Simulation summary

crystal & space group & functional & remark & hole effective mass m$_{h}$* harmonically averaged over directions [m_e] \\
\hline
tetragonal Al1 Cu1 Mg2 Se4 & I-42m & TASK & doubtful & 1.722 \\